First-principles data

reaction HfCp2N* → HfCpN* + (Cp)* on Hf/N-terminated HfN(100) by harmonic transition-state theory on rev-vdW-DF2 (remark: this method missed its lab check on barriers) -> log10 of the backward rate constant in s⁻¹ (300 °C, per site at unit coverages) 9.3
hydroxylated α-cristobalite SiO$_{2}$(101) (single silanols, 4.9 OH/nm²), band of the Hf-O stretch of OH bonded to Hf (mixed with the motion of the slab's own bonds; the highest in wavenumber of 3 such; one mode per cell) at the reacting site before the step Hf-O-H* + SiH(NMe2)3 → Hf-O-SiH(NMe2)2* + HNMe2 (earlier: HfCl4 binds at O-H and loses Cl as HCl, then H2O replaces the grafted group's Cl with OH, releasing HCl (three times)), cell area 1.6 nm² by GGA-PBEsol (remark: not checked against measurements; less sure, as it couples to atoms that were held) -> infrared intensity (per cell, field normal to the surface) 63 km/mol
wurtzite aluminum nitride, Zn$_{\mathrm{Al}}$–S$_{\mathrm{N}}$, charge +1, spin 1/2, about Cs symmetry, nucleus: Zn with 3 N at 1.91 to 2.14 Å and 1 S at 2.23 Å, part of the defect, 2.14 Å from the atom with the most spin by DD-PBE0 on HSE06 geometries (remark: the sign means little, as η is near 1) -> quadrupole coupling eQVzz/h of ⁶⁷Zn -45.0 MHz
SiH$_{3}$SiH$_{2}$SiH$_{2}$ adsorbed on Co/Si-terminated CoSi(100) precovered with 1.9 (EtCp) per nm², surface cell area 1.56 nm² by optB88-vdW//rev-vdW-DF2 (remark: the same calculation in rev-vdW-DF2 missed its lab check on clean surfaces) -> formation energy (against SiH4(g) and H2(g)) -2.71 eV
polar orthorhombic (Pca21) ZrO2 with Y on 9.38% of the cation sites and V on 9.38% of the cation sites, stress-free, one quasi-random Zr26Y3V3O64 cell, uniform polarization reversal with the polar and spacer layers swapping roles by r²SCAN (remark: not checked against measurements; the polar phase is strongly distorted) -> switching barrier 20.1 meV per formula unit, energy of the reversed state relative to the start, with the dopants left in place 12.1 meV per formula unit, spontaneous polarization (half the charge switched along c) 35.1 μC/cm²
SiO$_{2}$ on a Si(001) substrate (model #2), Si dangling bond (backed by three Si, a centre of the Pb family) with added H near the interface, located in Si, interface 2 at a distance of 1.3 Å by r²SCAN (remark: one site in one model; a lower structure may be missing; the same calculation in HSE06 missed its lab check) -> binding energy (positive if bound) relative to a free H atom (charge 0 before and after) 3.41 eV, binding energy (positive if bound) relative to a free H atom (Fermi level at the VBM of Si) 3.41 eV, binding energy (positive if bound) relative to a free H atom (Fermi level at mid-gap of Si) 3.41 eV, binding energy (positive if bound) relative to a free H atom (Fermi level at the CBM of Si) 3.14 eV
a Si dangling bond (backed by two N and one O) near the interface of Si4O5N2 on Si(001), 1.9 Å into the amorphous Si4O5N2 from interface 1, total charge 0, reaction: Si-H + H2S → Si-SH + H2 by HSE (remark: one path at one site in one model; an end point may not be fully relaxed; not checked against measurements) -> energy of the initial state relative to the neutral passivated site alone and H2S in the gas 0.18 eV, energy of the transition state relative to the neutral passivated site alone and H2S in the gas 2.48 eV
one Al atom adsorbed on the Cu(100) slab with an applied equibiaxial tensile strain of 3% by GGA-PBEsol (remark: the same calculation in r2SCAN+rVV10 missed its lab check on metal adatoms) -> adsorption energy from the free atom (negative if bound) -3.881 eV
a-Si$_{2}$N$_{2}$O, reaction Si-O + H2S → Si-SH + H-O of one molecule with one Si-O bond, in the activated complex formed at one typical bond 1.61 Å long, with 1 O and 3 N around the attacked silicon and 2 Si around the outgoing oxygen at 163° to the bond by r2SCAN+rVV10 (remark: a learned potential made the glass; other bonds change too; the highest of 2 saddles; a higher saddle may lie on the way) -> Bader charge of the attacked Si 2.97 e, Bader charge of the leaving O -1.47 e, Bader charge of the molecule's S -0.77 e, Bader charge of the transferred H 0.66 e
hafnium [P6$_{3}$/mmc], vanadium on a hafnium site at an I2-type (0001) stacking fault by r²SCAN (remark: this method missed its lab check) -> change in the fault energy per 1% of sites (estimated for a dilute random solution) -7.2 mJ/m²
surface-fluorinated bixbyite Y$_{2}$O$_{3}$(111), 3.1 bridging F nm⁻², recoil ejection of O from the surface, momentum imparted along the outward normal to O lying 1.78 Å below the uppermost atom and held to the surface by 4 O-Y bonds, 1.94 nm² surface cell at 0 K by r2SCAN molecular dynamics (remark: not checked against measurements; from the kinematics of one elastic head-on hit from behind, so not a sputtering threshold) -> minimum He ion energy to give the threshold recoil 18.3 eV, minimum Ne ion energy to give the threshold recoil 11.9 eV, minimum Ar ion energy to give the threshold recoil 14.3 eV, minimum Kr ion energy to give the threshold recoil 21.8 eV, minimum Xe ion energy to give the threshold recoil 30.3 eV, minimum electron energy to give the threshold recoil 79.3 keV
a-Si$_{4}$O$_{5}$N$_{2}$, reaction Si-N + HCl → Si-Cl + H-N of one molecule with one Si-N bond, for a single 1.75 Å bond selected for its low transition-state energy, attacked Si coordinated by 2 O and 2 N, leaving N by 3 Si at 115° and 129° to that bond by r2SCAN+rVV10 (remark: this method missed its lab check on reaction energies; a learned potential made the glass; the attacked bond doesn't fully break) -> free energy of reaction (each gas at 1 bar, 25 °C) 0.37 eV, free energy of reaction (each gas at 1 bar, 400 °C) 0.96 eV, free energy of reaction (each gas at 1 bar, 900 °C) 1.74 eV